formula  space group  case  method  remark  result
diamond cubic Si  Fd-3m  As on Si's site next to interstitial Si, net spin 0 μB at charge +3 and 1 μB at charge +2  DFT (r2SCAN)  one charge is never the lowest (negative U); the pair isn't bound at some charges; the carrier changes its orbital on the way; one charge would lose its carrier to a band; such barriers missed their lab check, and real ones can be far lower  Marcus barrier for electron capture in charge state +3 0.25 eV; ΔEb for hole capture, q = +2 (classical, from potential energy curves along the configuration coordinate) 0.09 eV; activation barrier for capture of a hole at charge +2, Marcus model 0.08 eV
(101)-oriented α-cristobalite SiO2 with a single-silanol surface concentration of 4.9 × 10¹⁴ cm⁻²  -  surface O atom (bonded to Si, and to Al of the adsorbate; 0.3 Å below the adsorbate-free surface's top heavy atom) beside the adsorbed product of the step O-AlEt2* + O3 → O-AlEt(CH2CH2-OOOH)* (earlier: AlEt3 monomer binds at O-H and loses Et as C2H6), adsorbate coverage of 0.61 per nm²  r²SCAN on r²SCAN+rVV10 geometries  the product may have lower forms  atoms-in-molecules (AIM) charge on O in the ground state -1.63 e; Q_Bader of O (final state, incl. core-hole charge) -0.90 e
thermal ALD of Rh on Rh(211) from [RhCl(CO)2]2, then O3, then H2  -  doses: 10 Pa for 2 s then 100 Pa for 10 s then 100 Pa for 10 s, with 5 s purges  a mean-field microkinetic model on r²SCAN+rVV10//rev-vdW-DF2 (worse than guessing on published processes)  this model missed its lab check; every site acts as a step edge in the model; the model has no sink for the precursor's carbon, so any that stays limits growth; no sign that the precursor is stable; the slab's lower magnetic state isn't used  upper bound of the ALD temperature window, 50–400 °C scan 275 °C
Nb transport along the (11-22)/[1-100] symmetric tilt grain boundary in hexagonal close-packed Ru  -  -  DFT (PBEsol)  the same calculation in r2SCAN missed its lab check  Nb–V pair migration energy along [1-100] (Ru sites) 2.33 eV; Nb–V pair migration energy along [11-2-3] (Ru sites) 1.72 eV
amorphous HfO2 on amorphous In3GaZn2O8  -  Zn atom (bonded to 4 O at 1.96 to 2.08 Å; 2.0 Å from the defect's centre; 0.1 Å into the amorphous In3GaZn2O8 from the interface) at an O vacancy (charge +2; 0.4 Å into the amorphous HfO2 from the interface) in a stack  PBEsol ΔSCF on HSE06 geometries  atoms' shifts narrowly missed their lab check; one small model of the interface; includes a wider rearrangement of the stack; atoms move off their sites  Zn 2p XPS peak shift toward higher binding energy from the average position inside the amorphous In3GaZn2O8 before the defect is introduced 0.62 eV; initial-state contribution to the Zn 2p core-level shift relative to the mean line position inside defect-free amorphous In3GaZn2O8 0.78 eV; final-state term in ΔEB(Zn 2p), taking the interior mean of the defect-free amorphous In3GaZn2O8 as zero -0.16 eV
bare (111)-oriented iridium surface  -  C atom (in C14H17Ru; bonded to H, 2 C and Ru; one of 4 alike) of reacted Ru(EtCp)2 (split into C14H17Ru (on Ir) and H (on Ir)), adsorbate coverage of 0.98 per nm²  r²SCAN ΔSCF on r²SCAN+rVV10 geometries  not checked against measurements; other products may be lower; a charge-transfer final state, so the main line may lie higher  core-level C 1s binding-energy shift (relative to C bonded to H, 2 C and Ru in gaseous Ru(EtCp)2, a mean over 8 such atoms, after adding the adsorbate-free surface's work function) 0.28 eV; final-state (screening) part of the C 1s shift (relative to C bonded to H, 2 C and Ru in gaseous Ru(EtCp)2, a mean over 8 such atoms, after adding the adsorbate-free surface's work function) -2.00 eV
wurtzite aluminium nitride  P6_3mc, hexagonal  substitutional Ba on the Al site (Ba_{Al}), charge state -1  r²SCAN + T-matrix  not checked against measurements; the defect's scattering is probably a little low; a charged defect's resonance can depend on the cell's size  lowest resonance frequency in phonon scattering from the phase shifts, including broad resonances 2.6 THz
isolated neutral Ta–Hg diatomic system  -  lowest state found, impact parameter b = 0, vs. Ecm  scalar-relativistic ωB97M-V  not checked against measurements  internuclear separation at closest approach for E = 300 eV 1.015 Å; internuclear separation at closest approach for E = 1000 eV 0.775 Å; internuclear separation at closest approach for E = 3000 eV 0.586 Å
clean monoclinic HfO2(001) slab  -  N atom (in C10H30N5Ta; bonded to 2 C and Ta, and to Hf of the surface; N-C 1.47 Å, N-Ta 2.32 Å, N-surface Hf 2.16 Å) of reacted Ta(NMe2)5 (split into C8H24N4Ta (on Hf and O) and C2H6N (on Hf)), adsorbate coverage of 0.95 per nm²  r²SCAN ΔSCF on r²SCAN+rVV10 geometries  not checked against measurements; the surface is metastable, as it has a lower form; includes a rearrangement of the slab; other products may be lower  shift of the N 1s binding energy relative to N bonded to 2 C and Ta in gaseous Ta(NMe2)5, mean over 5 alike atoms 0.67 eV; N 1s ΔEi, initial-state part, relative to N bonded to 2 C and Ta in gaseous Ta(NMe2)5, averaged over 5 such atoms 1.61 eV; core-hole screening contribution to the nitrogen 1s shift relative to N bonded to 2 C and Ta in gaseous Ta(NMe2)5, mean of 5 such atoms -0.94 eV
bond scission in AlCl3* yielding AlCl2* + Cl* on Al-terminated Al3Ta(110) after adsorption of an additional 17.2 Al atoms nm⁻²  -  slab cell with a surface area of 1.4 nm²  r²SCAN+rVV10//rev-vdW-DF2  the same calculation in rev-vdW-DF2 missed its lab check on clean surfaces' barriers; the saddle has no imaginary mode on a rigid slab  energy barrier for the surface reaction from the adsorbed initial state 0.42 eV; TS energy vs. gas-phase reactant -0.79 eV; change in transition-state energy from the clean surface, with both energies relative to the gas 1.01 eV
IrAl  Pm-3m, cubic  Zn diffusion via vacancies, Ir-site substitutional–vacancy pair, vacancy also on the Ir site  DFT (r2SCAN)  -  Bader atomic charge of zinc in the transition-state configuration -0.45 e; Zn magnetic moment at the saddle point 0 μ_B; relaxation volume at the saddle point 3.1 Å3; nearest zinc-aluminum distance at the transition state 2.39 Å; nearest zinc-iridium distance at the transition state 2.69 Å
transition state of the gas-phase ligand exchange PtH2(CH3)Cp + SiH4 → PtH3Cp + SiH3CH3  -  singlet pathway  ωB97X-D3(BJ)  -  imaginary-mode wavenumber (magnitude) 321 cm⁻¹; platinum–silicon interatomic distance for the additional bond joining the reactants 2.28 Å; Mayer bond order of the extra platinum–silicon bond connecting the two reactant fragments 0.63; platinum–hydrogen interatomic distance for the additional bond joining the reactants 1.97 Å; Mayer bond order of the extra platinum–hydrogen bond connecting the two reactant fragments 0.19; Hirshfeld charge of the first reactant fragment -0.08 e
polar orthorhombic (Pca21) Hf0.5Zr0.5O2 with Y on 12.5% of the cation sites and compensating vacancies on 3.12% of the O sites  -  clamped to the polar phase's (001) plane at 0% biaxial strain, in its own lowest orientation, one quasi-random Hf14Zr14Y4O62 cell  DFT (PBEsol)  not checked against measurements  calculated energy band gap (counting any defect levels) 3.8 eV
F at a subsurface interstitial site of the Co/Si-terminated CoSi2(110) surface  -  least strongly bound atom of the F adlayer (4.9 nm⁻², 4 per cell), lowest-energy site at a depth of 2.15 to 4.3 Å, other adatoms remaining on the surface  BEEF-vdW on rescaled rev-vdW-DF2 geometries  the same calculation in rev-vdW-DF2 missed its lab check on pure metals; metastable, as a structure with another adatom moved lies lower  energy relative to the adsorbed state F* 3.34 eV
beta-gallium sesquioxide  -  O vacancy adjacent to substitutional Al on the Ga site (V_{O}–Al_{Ga}), with the O site 3-coordinated by Ga (⟨d⟩ = 1.91 Å) and the Ga site 6-coordinated by O (⟨d⟩ = 2.00 Å), net spin moment 0 μ_B at q = +2, 1 μ_B at q = +1, q = +2 metastable  DD-r²SCAN  one charge is never the lowest (negative U); the pair isn't bound at some charges; from an extrapolated curve; such values missed their lab check  Franck–Condon shift dFC in charge state +1, from the geometry of charge state +2 2.34 eV
a shorted capacitor of tetragonal (P4mm) PbZr0.5Ti0.5O3 (001) between V(001) electrodes  -  16 cation planes thick, ending in (Zr,Ti)O2 below and PbO above, ordered alloy, bcc V strained to fit the film, single domain, polarized toward the top interface  RPBE on r²SCAN+rVV10 geometries  the same calculation in HSE06 missed its lab check; the electrode is strained by up to 5.3%; a band edge is near the Fermi level in r2SCAN+rVV10, so carriers may spill into the film  electron Schottky barrier height with polarization pointing away from the interface 0.09 eV; electron barrier Φe at the interface with positive bound polarization charge 0.49 eV; EF − EV at the interface that the polarisation points away from 2.40 eV; hole injection barrier at the electrode to which the polarization points 1.99 eV
amorphous In-Ga-Zn oxide (In:Ga:Zn = 2:3:1)  -  O atom (bonded to 2 In and 1 Ga; 2.82 Å from the defect) at an O vacancy holding one H (charge -1; as H on metal; the missing O was bonded to 2 In, 1 Ga and 1 Zn; nearest metals In at 1.7 Å, Zn at 2.2 Å, Ga at 2.3 Å, In at 3.1 Å and Ga at 3.4 Å)  LAK on r²SCAN geometries  such values missed their lab check; a learned potential made the glass; it may ionize in a larger cell; metals trap two of the electrons, and in HSE06 such forms are almost never as stable as charge +1; the sign means little, as η is near 1  ¹⁷O C_Q -4.60 MHz
4H-carborundum  P6_3mc, hexagonal  substitutional vanadium on the Si site adjacent to substitutional Mg on the Si site, 4H polytype, charge +1, spin 1, on the hexagonal site of Si and the quasi-cubic site of Si, about Cs symmetry, nucleus: V with 4 C at 1.82 to 1.97 Å, part of the defect, 3.82 Å from the atom with the most spin  r²SCAN on HSE06 geometries  not checked against measurements  eQV_zz/h (⁵¹V) 2.17 MHz